Relaxed structures from a DFT study of the ligand transfer F* + SiCl2(CH3)2 → Cl* + SiFCl(CH3)2, which hands Cl to a top Al atom (originally bonded to 5 F) on amorphous AlF3

They can include metastable forms and reference structures, such as a clean host or a free molecule. Learned potentials proposed many of the starting structures, and made any amorphous part.

A slab (Al26C2Cl2F78H6Si), relaxed in r2SCAN+rVV10 with the first 46 atoms held:
115
Lattice="11.8 0 0 0 11.8 0 0 0 27.5" pbc="T T F"
F 4.232 4.825 6
F 7.532 1.779 6.13
F 10.342 5.325 6.443
F 2.016 9.974 6.829
F 7.903 9.888 6.899
Al 4.697 4.267 7.444
F 6.122 3.341 7.53
Al 11.364 5.458 7.707
F 3.71 11.646 7.723
Al 7.35 1.844 7.753
F 1.009 4.67 7.779
F 11.747 7.155 7.963
F 8.115 0.281 8.149
F 3.412 3.431 8.271
Al 2.283 10.611 8.316
F 5.844 1.202 8.478
F 8.47 3.032 8.482
Al 7.776 10.323 8.475
F 5.192 5.487 8.572
F 8.336 5.902 8.649
F 10.634 9.55 8.709
F 6.002 10.549 8.81
F 1.229 0.101 8.916
F 10.462 4.67 9.047
F 7.917 8.578 9.028
F 1.334 9.37 9.172
Al 4.735 11.797 9.189
F 10.519 0.716 9.45
Al 11.653 8.364 9.37
F 3.644 1.397 9.634
Al 8.75 4.389 9.651
F 3.485 10.546 9.693
F 10.215 7.314 9.765
F 1.349 2.265 10.023
F 6.98 4.283 10.031
F 1.316 7.132 9.981
Al 8.42 7.184 9.966
Al 3.026 3.008 10.056
Al 0.193 0.911 10.196
F 8.186 10.702 10.195
F 4.612 3.821 10.345
F 2.213 4.594 10.252
F 6.625 6.798 10.317
F 7.722 1.379 10.414
Al 5.566 5.362 10.387
F 4.015 6.357 10.532
F 5.33 0.186 10.873
F 8.837 5.692 10.895
F 9.279 3.352 11.013
Al 2.31 6.21 11.141
F 11.46 8.994 11.121
F 0.515 11.394 11.338
Al 8.423 0.21 11.388
F 8.622 8.217 11.442
F 11.188 1.87 11.511
F 3.237 2.455 11.772
F 0.728 5.878 11.883
F 9.883 11.088 11.885
F 5.321 9.768 12.041
F 5.822 5.052 12.151
F 2.464 7.608 12.264
Al 11.386 10.184 12.44
F 3.049 5.157 12.51
F 7.112 11.573 12.494
F 3.44 11.673 12.537
F 8.933 1.44 12.615
Al 10.04 2.816 12.574
F 11.097 4.205 12.554
F 5.271 7.362 12.632
Al 5.289 11.483 12.592
F 10.204 6.664 12.775
F 7.61 6.559 12.897
F 1.342 1.726 13.018
F 1.104 9.517 13.099
Al 8.863 7.845 13.18
Al 3.152 1.525 13.3
F 4.983 1.288 13.413
Al 11.629 5.704 13.376
F 10.149 9.128 13.374
F 7.42 8.931 13.537
Al 6.052 6.067 13.632
Al 5.52 8.861 13.603
F 8.964 3.863 13.706
F 11.577 11.424 13.802
F 3.758 8.92 13.94
F 10.925 2.137 14.006
F 0.505 7.215 13.991
Al 2.064 8.22 13.979
F 3.228 3.112 14.18
F 1.193 4.735 14.162
F 5.523 10.593 14.189
Al 2.967 4.899 14.265
F 4.727 5.167 14.4
Al 0.522 1.072 14.475
F 2.815 6.648 14.591
F 2.381 0.7 14.711
F 7.117 5.144 14.737
F 10.669 5.292 14.818
F 8.899 6.992 14.828
F 5.879 7.519 14.812
Al 8.891 5.141 15.017
F 1.766 8.832 15.515
F 0.291 1.258 16.089
F 2.87 4.668 16.127
H 0.692 6.835 16.643
H 3.574 7.682 16.896
Cl 8.876 4.473 17.003
H 0.154 5.227 17.217
H 4.826 6.487 17.326
C 0.81 6.075 17.419
Si 2.562 5.569 17.539
C 3.841 6.878 17.584
H 0.498 6.521 18.367
H 3.899 7.294 18.592
Cl 2.868 4.156 18.967
